Simulation summary

Within r2SCAN+SOC, S substituting for C (next to 2 Ge and 2 Si) in Ge3Si7C2 (Cm) (1 in 6) is found to have a mean density of states in a window of roughly ±0.4 eV centred on E_F of 0.111 states/eV per atom.
Within HSEsol, a MnSn2Te4(100) slab (C2/m, monoclinic) (slab thickness = 13.5 Å) (remark: doubtful: it includes the strain energy of another functional's geometry) is found to have an E_surf of 0.30 J m-2.
PdAuNiSn2 (P3m1) was studied in DFT-HSE06 (remark: doubtful: it includes the strain energy of another functional's geometry), where its ΔH_f equals -0.35 eV per atom.
Within DFT (LDA), a CdSe3Zn2(11-20) slab (P3m1, trigonal) (slab thickness = 6.1 Å) is found to have a calculated E_g (direct) of 1.611 eV.
Ag5MgY2 (I4/mmm, tetragonal) was studied in DFT-PBEsol, where its mean density of states in a window of roughly ±0.4 eV centred on E_F equals 0.554 states/eV per atom.
Within DFT-PBEsol, a neutral nickel-site vacancy in Ge2NiSr2 (C2/m, monoclinic) (30 atoms per supercell) is found to have a mean density of states in a window of roughly ±0.4 eV centred on E_F of 0.606 states/eV per atom.
Within WC, Heusler ErPd2Sn is found to have a magnetization M of 0.64 Bohr magnetons per atom.
LaSn (P21/m, monoclinic) was studied in DFT-HSE06, where its mean density of states in a window of roughly ±0.4 eV centred on E_F equals 0.588 states/eV per atom, its VRH shear modulus G equals 36.97 GPa, its isotropic Young's modulus in the Voigt–Reuss–Hill (VRH) scheme equals 92.22 GPa, its VRH Poisson's ratio equals 0.247, its aggregate compressional wave velocity V_P equals 4.055 km s⁻¹ and its speed of sound (shear waves, polycrystal) equals 2.350 km s⁻¹.
MoS8SnVW (Cm, monoclinic) was studied in DFT-r2SCAN, where its magnetization M equals 0.10 Bohr magnetons per atom.
Within rVV10, a freestanding sheet of MoPtS6Sn (P312, trigonal) (3-layer slab) (remark: doubtful: the cells may differ in a second way, such as a distortion that only some of them made, so their differences needn't come from the stated change) is found to have an ionization potential (IP) of 6.00 eV.
A slab cut parallel to the (001) plane of SrZn (~12 Å thick, outermost Zn replaced by Cd) was studied in DFT-HSE06, where its work function equals 2.85 eV.
Within DFT (LDA), SSe9Sn3Ti2 (Cm, monoclinic) is found to have a mean density of states in a window of roughly ±0.4 eV centred on E_F of 0.406 states/eV per atom.
Ruthenium replacing hafnium (12-fold site) in Hf5Te4 (I4/m, tetragonal) (sublattice concentration 1/15) was studied in DFT-r2SCAN, where its mean density of states in a window of roughly ±0.4 eV centred on E_F equals 0.580 states/eV per atom.
a GeHf3Si2Ti3(10-10) slab (P-62m, hexagonal) (slab thickness = 18.1 Å) was studied in r2SCAN+D3(BJ)-ATM, where its E_surf equals 2.79 J m-2.
Within DFT-r2SCAN, a neutral Se vacancy in Ga2SSe2 (I41md) (30-atom cell, from the pure elements) is found to have a defect formation energy of 2.20 eV.
Within DFT-r2SCAN, a Co4NiPd2Pt3(110) slab (P4/mmm, tetragonal) (slab thickness = 3.8 Å) is found to have an E_surf of 2.02 J m-2.
Within DFT-r2SCAN, copper replacing cadmium in CdF7TlZr (Cmcm, orthorhombic) (sublattice concentration 1/4) is found to have a total spin magnetic moment of the cell of 1 μB and a highest spin moment of any atom of 0.826 μB.
Within DFT (LDA), iron replacing indium in rock-salt InP (Fm-3m, cubic) (Fe doping level: 25%) is found to have a mean density of states in a window of roughly ±0.4 eV centred on E_F of 0.727 states/eV per atom, a near-E_F spin polarization of -33.27 %, a total spin magnetic moment of the cell of 3.061 μB and a highest spin moment of any atom of 2.683 μB.
A neutral aluminum antisite on the titanium site in Al2FeMnPt2Ti2 (P-4m2, tetragonal) (32 atoms per supercell) was studied in DFT-PBEsol, where its average outward displacement of the defect's nearest neighbors equals -0.013 Å and its maximum host-atom displacement equals 0.031 Å.
AuNiSn6 (C2/m, monoclinic) was studied in DFT-r2SCAN, where its shortest nearest-neighbor distance equals 2.522 Å.
Zinc replacing thallium in CrF6FeTl2 (I4/mmm, tetragonal) (sublattice concentration 1/6) was studied in DFT-PBEsol, where its calculated E_gap (HOMO-LUMO) equals 0.000 eV.
Within DFT-PBEsol, PtSi2Y3Zn3 (P-62m, hexagonal) is found to have a volume per atom of 18.6 Å³/atom.
Zn3S2Se (Pm) was studied in HISS, where its calculated maximum gap around the Fermi energy equals 3.348 eV and its calculated E_gap (HOMO-LUMO) equals 3.348 eV.
Lead replacing antimony (site 1 of 3) in Au5Sb3 (Pmm2, orthorhombic) (sublattice concentration 1/12) was studied in PET-MAD-S 1.6 (machine-learned potential), where its substitutional energy equals 0.04 eV.
Within DFT-r2SCAN, N4RuTiZr2 (P21/m, monoclinic) is found to have a calculated energy gap of 0.00 eV.
A neutral nickel-site vacancy in HfMoNiTi (P4mm, tetragonal) (supercell size: 32 atoms, reference: pure elements) was studied in PET-OMat-S (machine-learned potential), where its defect formation energy equals 1.93 eV.
Within HISS, a Ga6Ir4Y(001) slab (I-42m, tetragonal) (slab thickness = 13.8 Å) (remark: doubtful: it includes the strain energy of another functional's geometry) is found to have an E_surf of 1.80 J m-2.
HfPdZn4 (P4/mmm, tetragonal) was studied in BEEF-vdW, where its mean density of states in a window of roughly ±0.4 eV centred on E_F equals 0.459 states/eV per atom.
Within DFT-PBEsol, S4SnY5 (I4/m, tetragonal) is found to have a mean density of states in a window of roughly ±0.2 eV centred on E_F of 0.388 states/eV per atom, a VRH shear modulus G of 49.73 GPa, an isotropic Young's modulus in the Voigt–Reuss–Hill (VRH) scheme of 125.5 GPa, a c11 of 194.5 GPa, a c12 of 49.27 GPa and a c13 of 21.79 GPa.
an Al4Fe7Ga(10-10) slab (P-3m1, trigonal) (slab thickness = 10.5 Å) was studied in DFT-HSE06, where its calculated energy gap equals 0.00 eV.
Within DFT-HSE06, a PdPt8(110) slab (I4/mmm, tetragonal) (slab thickness = 17.6 Å) is found to have a calculated energy gap of 0.00 eV.
Cu2LaSbSn (P4/nmm, tetragonal) was studied in BEEF-vdW, where its mean density of states in a window of roughly ±0.2 eV centred on E_F equals 0.165 states/eV per atom.